Simulation summary

monoclinic sulfur trioxide (SO$_{3}$) (P2$_{1}$/c), +3% equibiaxial strain in (010) / r2SCAN+D3(BJ) (remark: without LO-TO splitting) / top optical phonon: 1524 cm-1
tetragonal Ti$_{2}$Ag (I4/mmm) / HSE12s / density of states within about 0.2 eV of the Fermi level: 0.399 states/eV per atom / mean Fermi velocity: 5.014 10⁵ m/s
BaIr (R-3m), at 2 GPa / r2SCAN+SOC / calculated band gap: 0.0 eV
Fr2MoOI5 (I4mm), -4.5% uniaxial strain along [110] / PBEsol (remark: not the ground state) / largest spin moment on one atom: 0.413 μB / energy relative to the unstrained cell: 2.420 meV/atom / uniaxial stress, positive in tension: -0.403 GPa
orthorhombic BeMg$_{2}$O$_{3}$ (Imm2) / PBEsol (remark: without LO-TO splitting) / top optical phonon: 721 cm-1
monoclinic Mg$_{2}$CdSc$_{6}$In$_{3}$ (C2/m), +2.4% equibiaxial strain in (100) / HSE06 / calculated band gap: 0.0 eV
rhombohedral CsAcSeTe (R3m) / MS-B86bl / energy of formation: -1.7 eV/atom
cubic Ta$_{2}$WRu (Fm$\bar{3}$m) / SevenNet-0 (machine-learned potential) / volume: 17 Å³/atom